Calculated properties

| formula | system | method | remark | result |
|---|---|---|---|---|
| amorphous In-Ga-Zn oxide (In:Ga:Zn = 10:1:1) | O atom (bonded to 2 In and 1 Ga at 1.85 to 2.24 Å), defect-free, quenched sample 5 | HSE06 on r²SCAN geometries | such values missed their lab check; a learned potential made the glass | ¹⁷O NMR quadrupolar coupling parameter C_Q -3.11 MHz |
| amorphous 2:3:1 indium-gallium-zinc oxide | O atom (bonded to 1 In, 1 Ga and 1 Zn; 3.51 Å from the defect) at interstitial H (charge +1; as a hydroxyl; nearest metals Ga at 2.4 Å, Ga at 2.6 Å, In at 2.7 Å, Ga at 2.8 Å and Ga at 3.0 Å) | DFT-r2SCAN | not checked against measurements; a learned potential made the glass; without the cell's charged background, about 0.2 eV higher per unit of positive charge; with the core hole its sign may differ | ΔEB(O 1s, initial state) with respect to the pristine-film O average 0.08 eV; O 1s BE shift (initial state only, same atom, defective minus pristine) -0.09 eV |